DFT results

Within r2SCAN+rVV10, Y$_{4}$BCl$_{6}$ in #55 is found to have a states at the Fermi level of 0.33 per eV per atom.
Within r2SCAN, La$_{4}$NiIn in #11 is found to have a volume of 30.6 Å³/atom.
Within r2SCAN+rVV10, Ce$_{2}$SeCl$_{2}$F$_{2}$ in #166 is found to have a mean Bader charge (Ce) of 2.13 e, a mean Bader charge (Se) of -1.22 e, a mean Bader charge (Cl) of -0.71 e and a mean Bader charge (F) of -0.81 e.
SrScSi$_{4}$ in #55 was studied in r2SCAN, where its colour CIELAB (L*) equals 77, its colour CIELAB (a*) equals 3, its colour CIELAB (b*) equals 3 and its colour CIELAB (C*) equals 4.